a-InGaO (In:Ga = 2:1), O atom (bonded to 2 In and 2 Ga; 3.36 Å from the defect) at an O vacancy holding one H (charge +1; as H on metal; the missing O was bonded to 1 In and 2 Ga; nearest metals In at 1.6 Å, Ga at 1.9 Å, Ga at 3.2 Å, In at 3.2 Å and Ga at 3.3 Å) by r2SCAN meta-GGA (remark: such values missed their lab check; a learned potential made the glass; includes a lasting rearrangement of the glass) => nuclear quadrupole coupling constant C_Q of ¹⁷O 1.83 MHz, asymmetry parameter of the nuclear quadrupole interaction 0.83
C in Fd-3m, N on C's site next to Si on C's site, charge 0, spin 1/2, about Cs symmetry by PBEsol on HSE06 geometries => total net spin on carbon atoms 0.81 electrons, total net spin on nitrogen atoms 0.18 electrons, total net spin on silicon atoms 0.01 electrons
Sb$_2$Te$_3$, lattice Sb atom given an initial recoil energy, tetradymite, 6 Te neighbours, 140 atoms, 0 K, r2SCAN+rVV10 lattice, kick direction [-1 0.13 0.87 0.07], 18° off the nearest bond, impact parameter 0.9 Å at the Te atom 2.8 Å downstream by r2SCAN molecular dynamics (remark: not checked against measurements; from the kinematics of one head-on collision with a free atom) => threshold Xe ion energy for any lasting displacement damage 31.1 eV, electron beam energy threshold for any lasting displacement damage 912 keV
reaction Ru(Me-amd)2(CO)2* → Ru(Me-amd)(CO)2* + Me-amd* on Ru(0001) precovered with 5.0 H per nm², 1.59 nm² cell, Me-amd: N,N'-dimethylacetamidinate by rev-vdW-DF2 (remark: this method missed its lab check on clean surfaces' barriers; the search may have missed a lower arrangement of the layer) => transition-state energy relative to the adsorbed reactant 0.39 eV, apparent activation barrier, referenced to the gas-phase reactant -4.13 eV